Simulation summary

crystal  space group  method  net magnetic moment μ [μB/atom]
europium thorium arsenide (EuTh2As2)  Pnma, no. 62  DFT-r2SCAN  0.00